Compound  Space group  System  Functional  Result
orthorhombic zirconium orthogermanate  Pmn2_1, no. 31  -  r²SCAN  longest distance from Zr to its first shell of neighbours 2.143 Å
orthorhombic ZrWC2  Pmm2, no. 25  ε_[001] = -2%, uniaxial  r²SCAN  longest distance from Zr to its first shell of neighbours 2.421 Å; mean transverse strain 0.445 %
orthorhombic Cr3Hf2ZrN6  Amm2, no. 38  external pressure of 12 GPa  GGA-PBEsol  longest distance from Zr to its first shell of neighbours 2.287 Å; change in volume -4.150 %
orthorhombic ordered Zr0.25Ti0.75S2  C222, no. 21  under biaxial strain of -1.5% in the (001) plane  r²SCAN  longest distance from Zr to its first shell of neighbours 2.518 Å; strain normal to the (001) plane 1.101 %
monoclinic HfZrTi4N6  C2/m, no. 12  ε_[001] = +1.6%, uniaxial  r²SCAN  longest distance from Zr to its first shell of neighbours 2.254 Å; mean transverse strain -0.367 %
Hf3ZrO8  Pmm2  -  GGA-PBE  longest distance from Zr to its first shell of neighbours 2.077 Å
HfZr2TiO8  Amm2  at 12 GPa  GGA-PBE  longest distance from Zr to its first shell of neighbours 2.061 Å; change in volume -6.282 %
orthorhombic ordered Hf0.5Zr0.5O2  Cmmm, no. 65  ε_[001] = +2%, uniaxial  GGA-PBE  longest distance from Zr to its first shell of neighbours 2.127 Å; mean transverse strain -0.651 %
orthorhombic lead(II) zirconate  Pnma, no. 62  ε_[010] = +3%, uniaxial  GGA-PBEsol  longest distance from Zr to its first shell of neighbours 2.148 Å; mean transverse strain -0.938 %
monoclinic ZrPdNi2Si4  Pm, no. 6  under biaxial strain of +4.5% in the (001) plane  GGA-PBEsol  longest distance from Zr to its first shell of neighbours 3.272 Å; strain normal to the (001) plane -7.153 %
BaSrZr2O6  Amm2  +2.4% biaxial strain in the (001) plane  GGA-PBEsol  longest distance from Zr to its first shell of neighbours 2.154 Å; strain normal to the (001) plane -1.816 %
orthorhombic ordered Zr0.25Ti0.75N  Cmmm, no. 65  ε_[100] = +2%, uniaxial  r²SCAN  longest distance from Zr to its first shell of neighbours 2.257 Å; mean transverse strain -0.460 %